Calculated properties

a Si dangling bond (backed by three O) near the interface of SiO2 on Si(001) (model 3), 3.6 Å into the amorphous SiO2 from interface 2 by r2SCAN meta-GGA (remark: one site in one model; one charge is only metastable; the same calculation in HSE06 missed its lab check) => defect level (+1/0) above EV of silicon -0.27 eV